Computed values

We ran r2SCAN on AgZnAl2 in P4mm and found that its field gradient Vzz (Ag) is 0.45 ×10²¹ V/m², its field gradient's asymmetry (Ag) is 0.00, its field gradient Vzz (Zn) is -1.34 ×10²¹ V/m², its field gradient's asymmetry (Zn) is 0.00, its quadrupole coupling size (Zn) is 3.94 MHz and its highest NQR line (Zn) is 1.18 MHz.